DFT results

Compound & Space group & Case & Functional & Remark & Result \\
\hline
Ni$_{3}$Pt$_{4}$ & R3 & ↑↓↑↓ spin stacking of (0001) planes & TM & - & magnetic moment 0.00 μB/atom \\
C2N4O4Te3 & C2/c & at 6 GPa & HSE06+D3 & - & length of lattice vector a 13.58 Å; b 8.687 Å; lattice parameter c 7.983 Å; density ρ 4.753 g/cc; mean NN distance 1.508 Å; minimum first-shell coordination distance d$_{min}$ of C 1.391 Å \\
Al$_{4}$GaP$_{4}$As & I$\bar{4}$ & - & MACE-MPA-0 (machine-learned potential) & - & G$_{H}$ 42.99 GPa; isotropic Young's modulus in the Voigt–Reuss–Hill (VRH) scheme 111.5 GPa; elastic modulus C$_{11}$ 138.6 GPa; elastic modulus C$_{12}$ 61.85 GPa; elastic modulus C$_{13}$ 73.52 GPa; elastic modulus C$_{33}$ 129.5 GPa \\
PtCo$_{2}$Fe$_{5}$ & R3m & - & PBEsol+DMFT & - & maximum long-time d-shell magnetic moment in the paramagnetic phase 2.417 μB; maximum equal-time d-shell moment 2.683 μB \\
ZnBiAsO5 & P-1 & on the lattice of MnBiAsO5 & r²SCAN & - & calculated minimum direct energy gap 3.888 eV \\
Pt2Cu3Al5 & P4/mmm & - & MS2 & - & DOS within ~0.2 eV of E$_{F}$ 0.267 states/eV per atom \\
PdTcO$_{4}$ & P2$_{1}$/c & - & r²SCAN & doubtful: a missing or small moment may come from starting with too little spin, or none & DOS within ~0.4 eV of E$_{F}$ 0.494 states/eV per atom \\
CaGe$_{2}$Te$_{3}$ & Immm & - & MACE-MPA-0 (machine-learned potential) & - & wavenumber of the lowest-lying optical phonon at the Brillouin zone centre (negative if imaginary) -82.51 cm⁻¹ \\
ordered In$_{0.25}$Ga$_{0.75}$S & R3m & pressurized to 8 GPa & r2SCAN+D3(BJ) & - & average volume per atom 19.7 Å³ per atom \\
ZrRhPdPt & Pmmm & - & HSE & - & calculated band gap E$_{g}$ 0.00 eV \\
AlPt$_{2}$ & Pnma & (010)-plane biaxial strain: +2.4%, cell clamped out of plane & r²SCAN & - & DOS within ~0.4 eV of E$_{F}$ 0.360 states/eV per atom; E(ε) − E(0) 23.46 meV/atom; ⟨σ$_{∥}$⟩ (tension positive) 9.925 GPa \\
Mg2GaAl3O8 & R3m & +2.4% biaxial strain in the (10-10) plane & DD-RSH-CAM & - & calculated minimum direct energy gap 6.938 eV \\
In$_{3}$Se$_{2}$S & P3m1 & - & DFT-LDA & - & ΔE$_{f}$ -0.52 eV atom⁻¹ \\
tetragonal Eu$_3$ScPt$_4$ & #123 & - & SevenNet-0 (machine-learned potential) & without LO-TO splitting & highest optical phonon frequency at Γ 185 cm⁻¹ \\
Al$_{3}$Ti$_{2}$W & Amm2 & +2.4% [001] uniaxial strain, lateral dimensions fixed & GGA-PBEsol & - & DOS within ~0.2 eV of E$_{F}$ 0.725 states/eV per atom; E(ε) − E(0) 5.371 meV/atom; uniaxial stress σ (positive in tension) 4.784 GPa \\
Al$_{2}$GaAu$_{2}$ & Cmc2$_{1}$ & - & GGA-PBEsol & - & average volume per atom 17.4 Å³ per atom \\
WMg$_{4}$Te$_{3}$O$_{16}$ & C2 & - & GGA-PBEsol & - & electron effective mass 0.48 m_0 \\
ordered Sr$_{0.8}$Ca$_{0.2}$O & I4/m & - & MACE-MPA-0 (machine-learned potential) & - & average volume per atom 16.9 Å³ per atom \\
AuSr$_{8}$N$_{4}$ & R$\bar{3}$m & - & DFT-LDA & - & average volume per atom 26.2 Å³ per atom \\
Mn$_{6}$O & P$\bar{3}$1m & uniaxial strain ∥ [11$\bar{2}$0]: -1.5% & CHGNet 0.3.0 (machine-learned potential) & doubtful: it relaxed to a cell whose proportions differ from the given one's by over 8% & E(ε) − E(0) 0.999 meV/atom; uniaxial stress σ (positive in tension) -2.279 GPa \\
Zn$_{3}$Hf$_{5}$ & P4/mmm & -1% (001) biaxial strain & r²SCAN & - & average volume per atom 18.8 Å³ per atom \\
Pt$_{3}$RuZr$_{2}$Si$_{4}$ & P$\bar{4}$m2 & pressurized to 15 GPa & r²SCAN & - & average volume per atom 15.0 Å³ per atom \\
CO$_{2}$ (carbon dioxide) & P4$_{2}$/mnm & initial space group P42/mnm & RPA@r2SCAN & - & relative energy E$_{rel}$ (reference: Pbcn structure) -12.43 meV/atom \\
CuAgSb2N4 & I-4 & - & MACE-MPA-0 (machine-learned potential) & - & elastic modulus C$_{44}$ 16.68 GPa; Poisson's ratio from the Hill-averaged bulk and shear moduli 0.436; longitudinal sound velocity v$_{l}$ (polycrystalline) 4.316 km/s; v$_{t}$ (polycrystal) 1.457 km/s; Debye temperature derived from elastic moduli 200.9 K \\